Computed values

Calculations on orthorhombic Ti3TaNb2Mo3Al3 (space group Cmm2) with DFT-r2SCAN yield a mean distance from Ta to its 14 nearest neighbours of 2.963 Å.
Calculations on trigonal Pb2CdI6 (space group P-31m) (biaxial ε∥ = -0.75%, (0001) plane) with DFT (LDA) yield a lowest optical phonon at the zone centre (negative if imaginary) of 21.72 cm⁻¹.
Calculations on tetragonal RbIn4I5 (space group I4/m) with PET-OMAD-S (machine-learned potential) yield a formation energy of -0.72 eV/atom.
With LDA (VWN), we obtain for tetragonal HfBi2 (space group P4/nmm) a density of states within about 0.2 eV of the Fermi level of 0.412 states/eV per atom.